DFT results

Within optB88-vdW//r2SCAN+rVV10, the reaction Mo(CO)6 → MoC6O6(NH2)* (in which the surface's Si-N bond parts, with what it took from the surface in brackets) at a full inhibitor layer of 2,2,6,6-tetramethyl-3,5-heptanedione (enol) (bound by Hthd + NH2* → C11H19O2* + NH3; 1.7 per nm²), less one molecule per cell, on amorphous Si3N4 with 4.3 NH2 and 4.3 NH per nm² (1.16 nm² cell) (remark: not checked against measurements; its edge-sharing tetrahedra may be unusually reactive; one patch of a glass that a learned potential made; the reference layer relaxed to a lower form; the slab has a lower form) is found to have a saddle-point energy relative to the isolated reactants of 0.73 eV, an activation barrier from the adsorbed state of 1.57 eV, a ΔE‡ shift of the TS level by the inhibitor (inhibited − uninhibited, best site on each) of -0.18 eV and a ΔE, separated reactants → adsorbed products of -0.65 eV. Within optB88-vdW//r2SCAN+rVV10, the reaction [C5H7O2]* + MoOCl4 → Cl* + [C5H7O2]MoOCl3* at a full inhibitor layer of acetylacetone (enol) (bound by Hacac + OH* → C5H7O2* + H2O; 3.6 per nm²) on amorphous Al$_2$O$_3$ with 7.2 OH per 100 Å² of surface (surface cell area 1.11 nm²) (remark: not checked against measurements; a higher saddle may lie on the way; an unconfirmed saddle; one patch of a glass that a learned potential made; the slab has a lower form) is found to have a saddle-point energy relative to the isolated reactants of 2.10 eV.